compound  space group  system  theory  remark  result
Cd2SnSiAs4  I-4  electrons  HSE06 + SOC  -  thermoelectric power at 300 K and a carrier density of 1e+18 cm⁻³ -156 μV K⁻¹; thermoelectric power at 300 K and a carrier density of 1e+19 cm⁻³ -48 μV K⁻¹
rhombohedral K3MnCrO8  R3m  p-type conduction  HSE06 + SOC  -  thermoelectric power at 300 K and a carrier density of 1e+18 cm⁻³ 652 μV K⁻¹; thermoelectric power at 300 K and a carrier density of 1e+19 cm⁻³ 454 μV K⁻¹; thermoelectric power at 300 K and a carrier density of 1e+20 cm⁻³ 257 μV K⁻¹; thermoelectric power at 300 K and a carrier density of 1e+21 cm⁻³ 96 μV K⁻¹
monoclinic La4N2S3  C2/m  conduction-band electrons  HSE06 + SOC  -  thermoelectric power at 300 K and a carrier density of 1e+18 cm⁻³ -553 μV K⁻¹; thermoelectric power at 300 K and a carrier density of 1e+19 cm⁻³ -356 μV K⁻¹; thermoelectric power at 300 K and a carrier density of 1e+20 cm⁻³ -170 μV K⁻¹; thermoelectric power at 300 K and a carrier density of 1e+21 cm⁻³ -27 μV K⁻¹
triclinic magnesium hexafluoroantimonate (MgSb2F12)  P-1  p-type conduction  HSE06 + SOC  The holes are so heavy that they may hop rather than move in bands, which the calculation assumes  thermoelectric power at 300 K and a carrier density of 1e+18 cm⁻³ 764 μV K⁻¹; thermoelectric power at 300 K and a carrier density of 1e+19 cm⁻³ 566 μV K⁻¹; thermoelectric power at 300 K and a carrier density of 1e+20 cm⁻³ 368 μV K⁻¹; thermoelectric power at 300 K and a carrier density of 1e+21 cm⁻³ 183 μV K⁻¹
orthorhombic Ca2HfO4  Pbam  conduction-band electrons  HSE06 + SOC  -  thermoelectric power at 300 K and a carrier density of 1e+18 cm⁻³ -449 μV K⁻¹; thermoelectric power at 300 K and a carrier density of 1e+19 cm⁻³ -255 μV K⁻¹; thermoelectric power at 300 K and a carrier density of 1e+20 cm⁻³ -95 μV K⁻¹; thermoelectric power at 300 K and a carrier density of 1e+21 cm⁻³ -26 μV K⁻¹
ThRh2  P63/mmc  electrons  HSE06 + SOC  -  thermoelectric power at 300 K and a carrier density of 1e+18 cm⁻³ 1 μV K⁻¹; thermoelectric power at 300 K and a carrier density of 1e+19 cm⁻³ 1 μV K⁻¹; thermoelectric power at 300 K and a carrier density of 1e+20 cm⁻³ 0 μV K⁻¹; thermoelectric power at 300 K and a carrier density of 1e+21 cm⁻³ -3 μV K⁻¹
trigonal Mg2Al2Te2S3  P-3m1  conduction-band electrons  r2SCAN + SOC  -  thermoelectric power at 300 K and a carrier density of 1e+18 cm⁻³ -501 μV K⁻¹; thermoelectric power at 300 K and a carrier density of 1e+19 cm⁻³ -307 μV K⁻¹; thermoelectric power at 300 K and a carrier density of 1e+20 cm⁻³ -139 μV K⁻¹; thermoelectric power at 300 K and a carrier density of 1e+21 cm⁻³ -37 μV K⁻¹
triclinic HfTi3O8  P-1  p-type conduction  HSE06 + SOC  -  thermoelectric power at 300 K and a carrier density of 1e+18 cm⁻³ 642 μV K⁻¹; thermoelectric power at 300 K and a carrier density of 1e+19 cm⁻³ 446 μV K⁻¹; thermoelectric power at 300 K and a carrier density of 1e+20 cm⁻³ 261 μV K⁻¹; thermoelectric power at 300 K and a carrier density of 1e+21 cm⁻³ 114 μV K⁻¹
orthorhombic Ba2SrSnO  Imma  conduction-band electrons  r2SCAN + SOC  The undoped crystal's own electrons and holes change the coefficient by 10 μV/K or more up to 10¹⁹ per cm³ at 300 K, up to 10²⁰ at 600 K and up to 10²⁰ at 900 K, and the second set's often at heavier doping and lower temperature too. Those values, of which some even have their sign reversed, hang on the overlap, and on giving electrons and holes the same relaxation time. r2SCAN can close a real gap. HSE06 gives these bands no gap  thermoelectric power at 300 K and a carrier density of 1e+18 cm⁻³ -29 μV K⁻¹; thermoelectric power at 300 K and a carrier density of 1e+19 cm⁻³ -88 μV K⁻¹; thermoelectric power at 300 K and a carrier density of 1e+20 cm⁻³ -60 μV K⁻¹; thermoelectric power at 300 K and a carrier density of 1e+21 cm⁻³ -36 μV K⁻¹
tetragonal Ba4Zr3TiO12  P4/mmm  p-type conduction  HSE06 + SOC  -  thermoelectric power at 300 K and a carrier density of 1e+18 cm⁻³ 742 μV K⁻¹; thermoelectric power at 300 K and a carrier density of 1e+19 cm⁻³ 544 μV K⁻¹; thermoelectric power at 300 K and a carrier density of 1e+20 cm⁻³ 346 μV K⁻¹; thermoelectric power at 300 K and a carrier density of 1e+21 cm⁻³ 154 μV K⁻¹
orthorhombic SrLaCuTe2S  Cmcm  p-type conduction  r2SCAN + SOC  The undoped crystal's own electrons and holes change the coefficient by 10 μV/K or more up to 10¹⁸ per cm³ at 900 K, and the second set's often at heavier doping and lower temperature too. Those values hang on the gap, and on giving electrons and holes the same relaxation time. r2SCAN usually makes a gap too narrow. HSE06 gives these bands a gap of 1.07 eV  thermoelectric power at 300 K and a carrier density of 1e+18 cm⁻³ 458 μV K⁻¹; thermoelectric power at 300 K and a carrier density of 1e+19 cm⁻³ 271 μV K⁻¹; thermoelectric power at 300 K and a carrier density of 1e+20 cm⁻³ 136 μV K⁻¹; thermoelectric power at 300 K and a carrier density of 1e+21 cm⁻³ 43 μV K⁻¹
beta-quartz beryllium difluoride  -  p-type conduction  r2SCAN + SOC  The holes are so heavy that they may hop rather than move in bands, which the calculation assumes  thermoelectric power at 300 K and a carrier density of 1e+18 cm⁻³ 852 μV K⁻¹; thermoelectric power at 300 K and a carrier density of 1e+19 cm⁻³ 653 μV K⁻¹; thermoelectric power at 300 K and a carrier density of 1e+20 cm⁻³ 455 μV K⁻¹; thermoelectric power at 300 K and a carrier density of 1e+21 cm⁻³ 258 μV K⁻¹
cubic CsMgAsO4·6H2O  F-43m  conduction-band electrons  r2SCAN + SOC  -  thermoelectric power at 300 K and a carrier density of 1e+18 cm⁻³ -408 μV K⁻¹; thermoelectric power at 300 K and a carrier density of 1e+19 cm⁻³ -217 μV K⁻¹; thermoelectric power at 300 K and a carrier density of 1e+20 cm⁻³ -70 μV K⁻¹
monoclinic dibismuth tritelluride (Bi2Te3)  C2/m  conduction-band electrons  r2SCAN + SOC  The undoped crystal's own electrons and holes change the coefficient by 10 μV/K or more up to 10¹⁹ per cm³ at 300 K, up to 10¹⁹ at 600 K and up to 10²⁰ at 900 K, and the second set's often at heavier doping and lower temperature too. Those values hang on the gap, and on giving electrons and holes the same relaxation time. r2SCAN usually makes a gap too narrow. HSE06 gives these bands a gap of 0.13 eV  thermoelectric power at 300 K and a carrier density of 1e+18 cm⁻³ -81 μV K⁻¹; thermoelectric power at 300 K and a carrier density of 1e+19 cm⁻³ -151 μV K⁻¹; thermoelectric power at 300 K and a carrier density of 1e+20 cm⁻³ -60 μV K⁻¹; thermoelectric power at 300 K and a carrier density of 1e+21 cm⁻³ -17 μV K⁻¹
orthorhombic Ag3VS4  Pmn21  p-type conduction  HSE06 + SOC  -  thermoelectric power at 300 K and a carrier density of 1e+18 cm⁻³ 480 μV K⁻¹; thermoelectric power at 300 K and a carrier density of 1e+19 cm⁻³ 288 μV K⁻¹; thermoelectric power at 300 K and a carrier density of 1e+20 cm⁻³ 134 μV K⁻¹; thermoelectric power at 300 K and a carrier density of 1e+21 cm⁻³ 28 μV K⁻¹
hexagonal SrGaSn  P63/mmc  conduction-band electrons  r2SCAN + SOC  The undoped crystal's own electrons and holes change the coefficient by 10 μV/K or more up to 10²¹ per cm³ at 300 K, up to 10²¹ at 600 K and up to 10²¹ at 900 K, and the second set's often at heavier doping and lower temperature too. Those values hang on the overlap, and on giving electrons and holes the same relaxation time. r2SCAN can close a real gap. HSE06 gives these bands no gap  thermoelectric power at 300 K and a carrier density of 1e+18 cm⁻³ -10 μV K⁻¹; thermoelectric power at 300 K and a carrier density of 1e+19 cm⁻³ -10 μV K⁻¹; thermoelectric power at 300 K and a carrier density of 1e+20 cm⁻³ -11 μV K⁻¹; thermoelectric power at 300 K and a carrier density of 1e+21 cm⁻³ -17 μV K⁻¹